crystal  space group  case  theory  result
cubic HgAl2S4  Fd-3m  H_{i}  HSE06  acceptor transition level of the defect above the valence band maximum (HSE06) 2.37 eV
Mg2PoSe  I-42d  Li on Mg's site  the study of a defect in HSE06 (on r2SCAN+rVV10's structures)  acceptor transition level of the defect above the valence band maximum (HSE06) 0.63 eV; ionisation energy of the defect's deepest level with respect to the nearer band edge (HSE06) 0.63 eV
tetragonal Cs2IBr  P4/mmm  Ba_{Cs}  HSE06  acceptor transition level of the defect above the valence band maximum (HSE06) 4.92 eV
orthorhombic Li2Cu2SiS4  Pnma  P_{S}  the study of a defect in HSE06 (on r2SCAN+rVV10's structures)  acceptor transition level of the defect above the valence band maximum (HSE06) 0.68 eV; ionisation energy of the defect's deepest level with respect to the nearer band edge (HSE06) 0.68 eV